Calculations on Pb_Si in ordered Ge0.25Si0.75 (P-4m2, no. 115) (ordered alloy, Wyckoff position 2g with 2 Si and 2 Ge neighbors at an average distance of 2.38 Å) with r2SCAN with HSE06 band edges (remark: this method missed its lab check) yield a sole stable charge state of 0.00 e.